Computed values

rhombohedral RaMoF6 (R-3m, rhombohedral)
functional: LAK
net magnetic moment μ: 0.25 μB/atom